{"compound": "F-decorated O vacancy near the interface of amorphous Al2O3 on amorphous InGaZnO4", "system": "2.0 Å deep in a-Al2O3, measured from interface 1", "method": "r2SCAN", "remark": "one site in one model; a lower structure may be missing; not checked against measurements", "binding energy of F relative to interstitial F at 4.2 Å into the amorphous Al2O3, positive for bound, EF at the a-InGaZnO4 VBM [eV]": 2.21, "binding energy (positive if bound) relative to interstitial F 4.2 Å into the amorphous Al2O3, Fermi level at mid-gap of amorphous InGaZnO4 [eV]": 2.21, "E_bind (> 0 if bound) relative to interstitial F 4.2 Å into amorphous Al2O3, EF at CBM (a-InGaZnO4) [eV]": 2.21}